Compound, Symmetry, Method, Result
TaIr4Al3 intermetallic, "P4/mmm, tetragonal", DFT-r2SCAN, colour parameter L* 76; CIELAB a* -4; b* value 9; C* (CIELAB color) 10
ordered Cd0.5Zn0.5Te, "Cm, monoclinic", r²SCAN+rVV10, me* along b 0.11 mₑ; effective mass mn* for electrons 38° away from the c axis 0.11 mₑ; electron effective mass m* along a direction tilted 38° from the reciprocal axis a* 0.11 mₑ
MgAl2Si6O16, P1, DFT-r2SCAN, mh* (20° from c*) 3.0 mₑ; m* of holes at 19° from the a-axis 28 mₑ
lithium strontium bromide Li4SrBr6, "Cmcm, orthorhombic", DFT-HSE06, calculated Eg 5.66 eV
La3AsTe6, Cmc21, r²SCAN+rVV10, calculated Eg 0.81 eV
Y6BiAs3Se2, "C2/m, monoclinic", r²SCAN+rVV10, volume-normalized absorption cross section of a small nanosphere in water (400–700 nm) 9.9 μm²/μm³; volume-normalized absorption cross section of a small nanosphere in water (700–1350 nm) 15 μm²/μm³
V6CrAl, Pm-3, DFT-r2SCAN, 3d-projected local density of states at the Fermi level per eV per vanadium atom 0.91; 3d-projected local density of states at the Fermi level per eV per chromium atom 0.46; 3p-projected local density of states at the Fermi level per eV per aluminum atom 0.082
LaV4Fe8 intermetallic, "I4/mmm, tetragonal", DFT-r2SCAN, 5d-projected local density of states at the Fermi level per eV per lanthanum atom 0.38; 4f-projected local density of states at the Fermi level per eV per lanthanum atom 0.037; 3d-projected local density of states at the Fermi level per eV per vanadium atom 0.59; 3d-projected local density of states at the Fermi level per eV per iron atom 0.27
CePd2In4 intermetallic, "Pnma, orthorhombic", DFT-r2SCAN, 5s-projected electron count per In site in the occupied bands 1.1; DOS-weighted average of E − EF over occupied In 5s states -5.65 eV; 5p-projected electron count per In site in the occupied bands 1.9; DOS-weighted average of E − EF over occupied In 5p states -2.90 eV
C5H2AgN5, "Pna21, orthorhombic", r²SCAN+rVV10, energy separation between the two highest valence bands 0.00 eV
Ni5Cu2Zn2 intermetallic, "P-1, triclinic", DFT-r2SCAN, magnetization 0.18 T; P(EF) -52 %
UO2(O2)·4H2O, "C2/c, monoclinic", r²SCAN+rVV10, bulk modulus 28 GPa